Relaxed structures from a DFT study of these cases:
- the etch step (*Si)(*SiF)SiF2 + F2(g) → (*Si)SiF3 + *SiF2 (F2 breaking the Si-Si chain bond; once the site has reacted with 1 F2) on Si(110), with one F on each top Si atom
- the etch step F2(g) → F (on the site's own Si and its neighbour Si) + F (on the site's own Si), with the surface's Si-Si (the named bond) parted (the first reaction of F2 near the Si-Si chain bond of (*Si)(*SiF)SiF2; once the site has reacted with 1 F2) on Si(110), with one F on each top Si atom

They can include metastable forms, forms that only their symmetry keeps from distorting, and reference structures, such as a clean host or a free molecule. Many lattices were held, and may come from another functional. Learned potentials proposed many of the starting structures, and made any amorphous part.

A slab (16 F, 12 H and 60 Si atoms), relaxed in r2SCAN+rVV10 with the first 24 atoms held:
88
Lattice="11.531 0 0 0 10.8715 0 0 0 25" pbc="T T F"
H 0 0.874 6
H 3.844 0.874 6
H 7.687 0.874 6
H 1.922 3.203 6
H 5.766 3.203 6
H 9.609 3.203 6
H 0 6.309 6
H 3.844 6.309 6
H 7.687 6.309 6
H 1.922 8.639 6
H 5.766 8.639 6
H 9.609 8.639 6
Si 0 0 7.214
Si 3.844 0 7.214
Si 7.687 0 7.214
Si 1.922 4.077 7.214
Si 5.766 4.077 7.214
Si 9.609 4.077 7.214
Si 0 5.436 7.214
Si 3.844 5.436 7.214
Si 7.687 5.436 7.214
Si 1.922 9.513 7.214
Si 5.766 9.513 7.214
Si 9.609 9.513 7.214
Si 0.009 1.367 9.114
Si 3.842 1.355 9.14
Si 7.686 1.357 9.125
Si 1.928 2.723 9.126
Si 5.767 2.716 9.129
Si 9.608 2.71 9.123
Si 3.846 6.8 9.123
Si 7.685 6.799 9.124
Si 11.527 6.791 9.125
Si 1.916 8.147 9.116
Si 5.764 8.157 9.124
Si 9.611 8.158 9.139
Si 0.013 0.021 11.03
Si 1.933 4.086 11.042
Si 5.762 4.074 11.049
Si 9.601 4.075 11.033
Si 3.851 5.432 11.033
Si 7.692 5.434 11.036
Si 11.521 5.42 11.035
Si 1.913 9.495 11.033
Si 5.757 9.521 11.038
Si 7.688 10.866 11.039
Si 9.63 9.544 11.05
Si 3.824 10.853 11.06
Si 0.007 1.427 12.914
Si 5.73 2.659 12.924
Si 11.503 6.774 12.946
Si 7.735 6.873 12.886
Si 1.918 8.082 12.912
Si 5.773 8.16 12.947
Si 3.812 1.283 13.022
Si 7.678 1.346 12.956
Si 1.949 2.739 12.963
Si 9.572 2.745 12.965
Si 3.878 6.757 12.966
Si 9.65 8.235 13
Si 0.066 0.071 14.801
Si 1.863 9.432 14.803
Si 7.674 0.004 14.891
Si 1.896 4.107 14.886
Si 9.548 4.079 14.91
Si 3.845 5.432 14.919
Si 11.494 5.416 14.871
Si 5.791 9.489 14.887
Si 9.673 9.658 14.932
Si 3.794 10.704 14.945
Si 5.352 3.62 15.032
Si 8.033 5.887 14.977
F 6.61 5.944 15.709
F 4.454 2.527 15.772
F 6.698 3.518 15.885
F 8.845 6.942 15.853
F 0.152 0.994 16.111
F 1.771 8.506 16.111
F 7.597 0.938 16.194
F 9.546 3.118 16.188
F 1.843 3.195 16.204
F 0.005 6.344 16.178
F 3.855 6.431 16.172
F 5.872 8.548 16.185
F 3.617 0.384 16.44
F 9.873 9.053 16.402
F 4.454 4.579 17.844
F 4.599 3.378 18.557

A slab (16 F, 12 H and 60 Si atoms), relaxed in r2SCAN+rVV10 with the first 24 atoms held:
88
Lattice="11.531 0 0 0 10.8715 0 0 0 25" pbc="T T F"
H 0 0.874 6
H 3.844 0.874 6
H 7.687 0.874 6
H 1.922 3.203 6
H 5.766 3.203 6
H 9.609 3.203 6
H 0 6.309 6
H 3.844 6.309 6
H 7.687 6.309 6
H 1.922 8.639 6
H 5.766 8.639 6
H 9.609 8.639 6
Si 0 0 7.214
Si 3.844 0 7.214
Si 7.687 0 7.214
Si 1.922 4.077 7.214
Si 5.766 4.077 7.214
Si 9.609 4.077 7.214
Si 0 5.436 7.214
Si 3.844 5.436 7.214
Si 7.687 5.436 7.214
Si 1.922 9.513 7.214
Si 5.766 9.513 7.214
Si 9.609 9.513 7.214
Si 0.011 1.383 9.106
Si 3.856 1.368 9.131
Si 7.672 1.36 9.131
Si 1.936 2.721 9.116
Si 9.597 2.711 9.125
Si 3.852 6.778 9.142
Si 7.674 6.789 9.128
Si 11.529 6.792 9.112
Si 1.927 8.144 9.119
Si 9.606 8.141 9.105
Si 5.757 8.156 9.13
Si 5.771 2.741 9.171
Si 9.628 9.58 10.946
Si 0.014 0.033 11.01
Si 1.921 4.07 11.035
Si 11.514 5.391 10.992
Si 1.929 9.531 11.011
Si 5.74 9.527 11.041
Si 7.679 10.863 11.042
Si 3.832 0.03 11.063
Si 9.585 4.057 11.052
Si 3.859 5.399 11.062
Si 7.682 5.437 11.054
Si 5.781 4.041 11.168
Si 11.526 6.813 12.829
Si 7.768 6.964 12.839
Si 9.691 8.252 12.83
Si 11.506 1.373 12.943
Si 1.933 8.105 12.869
Si 3.824 1.347 13.025
Si 7.69 1.258 13.015
Si 1.892 2.726 12.956
Si 9.558 2.714 12.99
Si 3.876 6.758 12.971
Si 5.755 8.194 12.974
Si 5.798 2.639 13.11
Si 1.566 4.116 14.828
F 6.316 5.258 14.804
Si 11.321 5.552 14.76
Si 7.867 5.795 14.828
Si 1.85 9.41 14.785
Si 9.659 9.478 14.819
Si 0 10.852 14.832
Si 9.501 4.143 14.884
Si 3.439 5.464 14.91
Si 5.688 9.507 14.944
Si 7.701 10.708 14.95
Si 3.703 10.789 14.918
F 4.255 4.011 15.168
F 7.608 2.871 15.533
Si 6.006 3.127 15.469
F 5.441 1.714 15.948
F 1.606 3.214 16.15
F 11.433 6.441 16.091
F 7.902 6.693 16.129
F 1.836 8.439 16.068
F 9.786 8.522 16.099
F 0.03 0.886 16.153
F 9.877 3.394 16.248
F 3.805 6.288 16.204
F 5.648 8.485 16.181
F 3.285 0.673 16.273
F 7.874 0.537 16.382
F 5.929 3.959 16.823

A slab (16 F, 12 H and 60 Si atoms), relaxed in r2SCAN+rVV10 with the first 24 atoms held:
88
Lattice="11.531 0 0 0 10.8715 0 0 0 25" pbc="T T F"
H 0 0.874 6
H 3.844 0.874 6
H 7.687 0.874 6
H 1.922 3.203 6
H 5.766 3.203 6
H 9.609 3.203 6
H 0 6.309 6
H 3.844 6.309 6
H 7.687 6.309 6
H 1.922 8.639 6
H 5.766 8.639 6
H 9.609 8.639 6
Si 0 0 7.214
Si 3.844 0 7.214
Si 7.687 0 7.214
Si 1.922 4.077 7.214
Si 5.766 4.077 7.214
Si 9.609 4.077 7.214
Si 0 5.436 7.214
Si 3.844 5.436 7.214
Si 7.687 5.436 7.214
Si 1.922 9.513 7.214
Si 5.766 9.513 7.214
Si 9.609 9.513 7.214
Si 0.008 1.367 9.115
Si 3.842 1.355 9.14
Si 7.687 1.356 9.125
Si 1.927 2.723 9.126
Si 5.768 2.715 9.126
Si 9.607 2.712 9.124
Si 3.846 6.8 9.123
Si 7.685 6.798 9.127
Si 11.526 6.79 9.125
Si 1.915 8.146 9.115
Si 5.765 8.157 9.124
Si 9.612 8.157 9.14
Si 0.012 0.02 11.032
Si 1.932 4.088 11.041
Si 5.762 4.076 11.043
Si 9.601 4.077 11.035
Si 3.852 5.434 11.032
Si 7.691 5.436 11.043
Si 11.52 5.422 11.038
Si 1.911 9.495 11.03
Si 5.76 9.52 11.038
Si 7.692 10.864 11.037
Si 9.63 9.538 11.054
Si 3.823 10.849 11.057
Si 0.008 1.429 12.915
Si 5.73 2.652 12.907
Si 7.727 6.867 12.903
Si 1.916 8.084 12.91
Si 5.772 8.164 12.95
Si 3.811 1.281 13.015
Si 7.68 1.347 12.95
Si 1.952 2.74 12.959
Si 9.574 2.747 12.967
Si 3.877 6.762 12.963
Si 11.502 6.774 12.952
Si 9.645 8.233 13.009
Si 0.066 0.074 14.803
Si 1.862 9.434 14.801
Si 7.67 0.011 14.887
Si 1.918 4.106 14.882
Si 9.565 4.078 14.917
Si 3.867 5.434 14.913
Si 11.513 5.411 14.876
Si 5.787 9.496 14.888
Si 9.669 9.667 14.938
Si 3.79 10.711 14.943
Si 5.373 3.619 15.009
Si 8.051 5.888 15.002
F 4.495 2.525 15.77
F 6.738 3.527 15.834
F 6.653 5.961 15.777
F 8.897 6.948 15.841
F 0.157 0.996 16.113
F 1.77 8.507 16.108
F 7.592 0.949 16.187
F 9.566 3.11 16.19
F 1.869 3.191 16.198
F 0.031 6.334 16.186
F 3.878 6.427 16.171
F 5.87 8.558 16.188
F 3.604 0.402 16.433
F 9.857 9.08 16.417
F 4.475 4.521 17.823
F 4.555 3.295 18.502

A slab (16 F, 12 H and 60 Si atoms), relaxed in r2SCAN+rVV10 with the first 24 atoms held:
88
Lattice="11.531 0 0 0 10.8715 0 0 0 25" pbc="T T F"
H 0 0.874 6
H 3.844 0.874 6
H 7.687 0.874 6
H 1.922 3.203 6
H 5.766 3.203 6
H 9.609 3.203 6
H 0 6.309 6
H 3.844 6.309 6
H 7.687 6.309 6
H 1.922 8.639 6
H 5.766 8.639 6
H 9.609 8.639 6
Si 0 0 7.214
Si 3.844 0 7.214
Si 7.687 0 7.214
Si 1.922 4.077 7.214
Si 5.766 4.077 7.214
Si 9.609 4.077 7.214
Si 0 5.436 7.214
Si 3.844 5.436 7.214
Si 7.687 5.436 7.214
Si 1.922 9.513 7.214
Si 5.766 9.513 7.214
Si 9.609 9.513 7.214
Si 0.007 1.367 9.115
Si 3.841 1.356 9.14
Si 7.686 1.357 9.125
Si 1.926 2.723 9.126
Si 5.766 2.716 9.127
Si 9.606 2.712 9.123
Si 3.845 6.8 9.123
Si 7.684 6.798 9.126
Si 11.525 6.79 9.125
Si 1.914 8.146 9.115
Si 5.764 8.157 9.124
Si 9.61 8.158 9.14
Si 0.009 0.021 11.031
Si 1.93 4.088 11.04
Si 5.759 4.075 11.046
Si 9.598 4.077 11.034
Si 3.85 5.434 11.033
Si 7.689 5.436 11.042
Si 11.518 5.422 11.037
Si 1.909 9.495 11.03
Si 5.757 9.521 11.037
Si 7.689 10.865 11.038
Si 9.628 9.539 11.054
Si 3.821 10.85 11.057
Si 0.003 1.43 12.913
Si 5.723 2.652 12.911
Si 7.725 6.869 12.9
Si 1.913 8.084 12.91
Si 5.769 8.165 12.949
Si 3.805 1.282 13.015
Si 7.675 1.347 12.953
Si 1.946 2.741 12.958
Si 9.569 2.748 12.966
Si 3.874 6.763 12.965
Si 11.499 6.775 12.95
Si 9.643 8.234 13.009
Si 0.061 0.075 14.801
Si 1.857 9.436 14.801
Si 7.667 0.011 14.889
Si 1.912 4.107 14.881
Si 9.56 4.081 14.915
Si 3.863 5.433 14.913
Si 11.508 5.413 14.874
Si 5.783 9.497 14.887
Si 9.665 9.667 14.938
Si 3.786 10.712 14.942
Si 5.371 3.621 15.014
Si 8.047 5.891 14.999
F 4.5 2.539 15.799
F 6.748 3.531 15.821
F 6.648 5.963 15.771
F 8.89 6.953 15.838
F 0.153 0.999 16.111
F 1.764 8.511 16.109
F 7.587 0.947 16.19
F 9.559 3.114 16.189
F 1.864 3.19 16.195
F 0.018 6.341 16.181
F 3.867 6.417 16.177
F 5.86 8.558 16.187
F 3.602 0.406 16.431
F 9.857 9.08 16.417
F 4.787 4.652 17.817
F 5.162 3.493 18.515

A slab (16 F, 12 H and 60 Si atoms), relaxed in r2SCAN+rVV10 with the first 24 atoms held:
88
Lattice="11.531 0 0 0 10.8715 0 0 0 27.5" pbc="T T F"
H 0 0.874 6
H 3.844 0.874 6
H 7.687 0.874 6
H 1.922 3.203 6
H 5.766 3.203 6
H 9.609 3.203 6
H 0 6.31 6
H 3.844 6.31 6
H 7.687 6.31 6
H 1.922 8.639 6
H 5.766 8.639 6
H 9.609 8.639 6
Si 0 0 7.214
Si 3.844 0 7.214
Si 7.687 0 7.214
Si 1.922 4.077 7.214
Si 5.766 4.077 7.214
Si 9.609 4.077 7.214
Si 0 5.436 7.214
Si 3.844 5.436 7.214
Si 7.687 5.436 7.214
Si 1.922 9.513 7.214
Si 5.766 9.513 7.214
Si 9.609 9.513 7.214
Si 0.015 1.394 9.094
Si 3.849 1.365 9.129
Si 7.677 1.371 9.12
Si 1.943 2.731 9.125
Si 9.601 2.719 9.118
Si 0.005 6.781 9.12
Si 7.669 6.792 9.119
Si 1.922 8.141 9.132
Si 5.753 8.149 9.121
Si 9.614 8.131 9.098
Si 5.763 2.742 9.182
Si 3.849 6.774 9.152
Si 9.651 9.564 10.94
Si 0.019 0.048 10.992
Si 9.578 4.088 11.025
Si 0.003 5.392 11.018
Si 7.673 5.453 11.048
Si 1.898 9.512 11.044
Si 5.746 9.522 11.023
Si 7.69 10.837 10.996
Si 3.817 10.855 11.029
Si 1.942 4.071 11.058
Si 3.853 5.436 11.109
Si 5.768 4.058 11.181
Si 7.773 6.974 12.831
Si 9.721 8.21 12.81
Si 11.5 1.432 12.886
Si 9.54 2.715 12.923
Si 0.016 6.761 12.902
Si 7.71 1.222 12.957
Si 3.798 1.259 12.993
Si 5.774 2.534 13.049
Si 1.94 2.73 12.988
Si 3.858 6.843 12.997
Si 1.896 8.158 12.971
Si 5.775 8.223 12.968
F 6.241 5.087 14.37
Si 7.738 5.65 14.718
Si 11.449 0.085 14.769
Si 9.495 4.092 14.825
Si 11.423 5.414 14.822
Si 9.676 9.441 14.77
Si 1.831 4.089 14.918
Si 1.748 9.549 14.88
Si 7.769 10.727 14.904
Si 3.719 10.755 14.933
Si 5.736 9.525 14.951
Si 3.39 5.863 15.103
Si 5.739 2.865 15.379
F 2.475 6.987 15.779
F 4.327 3.357 15.883
F 5.807 1.399 15.988
F 9.76 8.44 16.021
F 11.413 1.013 16.075
F 4.6 5.824 16.126
F 7.605 6.425 16.089
F 3.429 0.767 16.245
F 8.157 0.756 16.18
F 1.716 3.169 16.22
F 9.529 3.222 16.165
F 6.852 3.6 16.231
F 11.375 6.289 16.165
F 5.694 8.506 16.191
F 1.436 9.028 16.367

A slab (16 F, 12 H and 60 Si atoms), relaxed in r2SCAN+rVV10 with the first 24 atoms held:
88
Lattice="11.531 0 0 0 10.8715 0 0 0 27.5" pbc="T T F"
H 0 0.874 6
H 3.844 0.874 6
H 7.687 0.874 6
H 1.922 3.203 6
H 5.766 3.203 6
H 9.609 3.203 6
H 0 6.309 6
H 3.844 6.309 6
H 7.687 6.309 6
H 1.922 8.639 6
H 5.766 8.639 6
H 9.609 8.639 6
Si 0 0 7.214
Si 3.844 0 7.214
Si 7.687 0 7.214
Si 1.922 4.077 7.214
Si 5.766 4.077 7.214
Si 9.609 4.077 7.214
Si 0 5.436 7.214
Si 3.844 5.436 7.214
Si 7.687 5.436 7.214
Si 1.922 9.513 7.214
Si 5.766 9.513 7.214
Si 9.609 9.513 7.214
Si 3.854 1.371 9.119
Si 7.681 1.364 9.128
Si 11.516 1.394 9.094
Si 1.93 2.719 9.118
Si 9.588 2.731 9.125
Si 3.861 6.791 9.12
Si 11.526 6.78 9.12
Si 1.918 8.131 9.098
Si 5.778 8.149 9.121
Si 9.609 8.141 9.131
Si 5.768 2.742 9.183
Si 7.681 6.773 9.151
Si 1.881 9.565 10.94
Si 11.512 0.048 10.992
Si 1.952 4.087 11.025
Si 11.528 5.392 11.017
Si 3.858 5.453 11.05
Si 5.784 9.522 11.023
Si 9.633 9.511 11.043
Si 3.841 10.838 10.995
Si 7.714 10.855 11.027
Si 9.588 4.072 11.056
Si 7.676 5.436 11.108
Si 5.762 4.057 11.183
Si 3.76 6.975 12.833
Si 1.813 8.211 12.81
Si 0.03 1.432 12.886
Si 1.99 2.715 12.925
Si 11.516 6.762 12.899
Si 3.82 1.222 12.956
Si 7.734 1.26 12.99
Si 9.591 2.732 12.987
Si 7.673 6.843 12.994
Si 5.758 8.225 12.969
Si 9.636 8.157 12.969
Si 5.756 2.533 13.055
F 5.289 5.086 14.373
Si 3.792 5.651 14.721
Si 0.082 0.084 14.768
Si 2.035 4.093 14.827
Si 0.108 5.417 14.819
Si 1.857 9.443 14.769
Si 9.7 4.092 14.915
Si 9.784 9.547 14.877
Si 3.763 10.731 14.903
Si 7.816 10.757 14.927
Si 5.796 9.529 14.951
Si 8.141 5.866 15.1
Si 5.792 2.861 15.387
F 9.057 6.993 15.77
F 7.202 3.363 15.885
F 5.729 1.398 16.003
F 1.77 8.44 16.018
F 0.117 1.011 16.075
F 6.933 5.831 16.125
F 3.924 6.425 16.092
F 3.373 0.768 16.174
F 8.112 0.776 16.233
F 1.996 3.227 16.169
F 9.816 3.171 16.217
F 4.674 3.596 16.234
F 0.153 6.294 16.16
F 5.837 8.511 16.191
F 10.096 9.03 16.366

A slab (16 F, 12 H and 60 Si atoms), relaxed in r2SCAN+rVV10 with the first 24 atoms held:
88
Lattice="11.531 0 0 0 10.8715 0 0 0 27.5" pbc="T T F"
H 0 0.874 6
H 3.844 0.874 6
H 7.687 0.874 6
H 1.922 3.203 6
H 5.766 3.203 6
H 9.609 3.203 6
H 0 6.309 6
H 3.844 6.309 6
H 7.687 6.309 6
H 1.922 8.639 6
H 5.766 8.639 6
H 9.609 8.639 6
Si 0 0 7.214
Si 3.844 0 7.214
Si 7.687 0 7.214
Si 1.922 4.077 7.214
Si 5.766 4.077 7.214
Si 9.609 4.077 7.214
Si 0 5.436 7.214
Si 3.844 5.436 7.214
Si 7.687 5.436 7.214
Si 1.922 9.513 7.214
Si 5.766 9.513 7.214
Si 9.609 9.513 7.214
Si 0 1.386 9.097
Si 3.841 1.363 9.125
Si 7.69 1.362 9.125
Si 1.927 2.731 9.127
Si 5.766 2.727 9.13
Si 9.604 2.731 9.127
Si 0 6.776 9.127
Si 3.848 6.788 9.144
Si 7.683 6.788 9.144
Si 1.911 8.136 9.125
Si 5.766 8.142 9.11
Si 9.62 8.136 9.124
Si 0 0.041 10.999
Si 1.94 4.112 11.034
Si 9.591 4.112 11.034
Si 1.874 9.503 11.032
Si 5.765 9.502 11.012
Si 9.657 9.503 11.032
Si 3.809 10.805 10.992
Si 7.722 10.805 10.991
Si 5.765 4.072 11.066
Si 0 5.446 11.07
Si 3.849 5.458 11.098
Si 7.681 5.458 11.098
Si 0 1.505 12.833
Si 5.765 2.429 12.762
Si 3.786 1.221 12.926
Si 7.746 1.224 12.923
Si 1.987 2.754 12.933
Si 9.546 2.755 12.933
Si 5.767 8.166 12.931
Si 0.001 6.795 13.004
Si 3.813 6.867 12.999
Si 7.72 6.866 12.999
Si 1.881 8.221 13.003
Si 9.652 8.219 13.002
F 5.767 4.991 14.3
Si 0.001 0.226 14.732
Si 5.766 3.459 14.779
Si 1.943 4.045 14.896
Si 9.589 4.046 14.897
Si 0.001 5.337 14.872
Si 5.768 9.47 14.861
Si 1.811 9.666 14.908
Si 9.722 9.665 14.905
Si 3.844 10.792 14.91
Si 7.692 10.794 14.906
Si 3.355 5.906 15.116
Si 8.176 5.906 15.117
F 4.52 3.24 15.713
F 7.014 3.237 15.709
F 2.386 7.023 15.722
F 9.145 7.023 15.723
F 11.529 1.163 16.033
F 5.773 8.455 16.11
F 3.914 0.82 16.235
F 7.628 0.82 16.232
F 1.913 3.097 16.182
F 9.62 3.098 16.184
F 4.454 5.832 16.252
F 7.079 5.828 16.255
F 0.001 6.119 16.273
F 1.52 9.137 16.392
F 10.009 9.138 16.39
